Computed values

Crystal, Space group, System, Theory, Remark, Formation energy [eV/atom]
Ag2CrCs2Te4, C2/m, -, r2SCAN+rVV10, -, -0.62
SeTeW, Pmmn, "nanosheet, 1-layer", DFT-HSE06, doubtful: it includes the strain energy of another functional's geometry, -0.36
CaPRh, P213, -, vdW-DF3-opt1, doubtful: it includes the strain energy of another functional's geometry, -1.06
CoPt4Ni, P4/mmm, -, DFT-PBEsol, -, -0.08
C14 Laves phase TaV2, -, -, DFT-PBEsol, -, -0.12
C4Ti7V, R3m, -, DFT-PBEsol, -, -0.69
Hf2MnRh, P4/mmm, -, DFT-HSE06, doubtful: it includes the strain energy of another functional's geometry, -0.36
In2Mg6Zn, P-62m, -, rev-vdW-DF2, doubtful: it includes the strain energy of another functional's geometry, -0.10
Ga3AlAs2Sb2, Amm2, -, DFT-HSE06, -, -0.35
Cd2HgSSe2, P3m1, -, DFT-HSE06, -, -0.61
ordered Cs0.5Rb1.5PtBi2, Amm2, -, DFT-HSE06, -, -0.46
filled β-Mn-type Mo3NPt2, -, -, DFT-PBEsol, -, -0.46
W2Pt6CuAg3, I4mm, -, DFT-r2SCAN, -, -0.13
NiAs-type IrSb, -, -, r2SCAN+SOC, doubtful: it includes the strain energy of another functional's geometry, -0.19
B3CCo2Gd2, P1, -, PET-OMat-S (machine-learned potential), -, -0.32
Rh2Sc3, P-3m1, -, PET-OMat-S (machine-learned potential), -, -0.75